Cd2Ti3O8 [C2/m] | DFT-r2SCAN | εs: 40
RbSnF₃ [R3c] | DFT-r2SCAN | εs: 6
BaSb₂Se₄ [P2₁/c] | r2SCAN+rVV10 | εs: 30
potassium metaplumbate [Cmc2₁] | DFT-r2SCAN | εs: 8
indium orthovanadate [I4₁/a] | DFT-r2SCAN | εs: 20
LaBiO₂Te [C2/m] | r2SCAN+rVV10 | εs: 55
NaLiRa₂F₆ [P4/mmm] | DFT-r2SCAN | εs: 19
CsTaWO₆ [Cm] | DFT-r2SCAN | εs: 20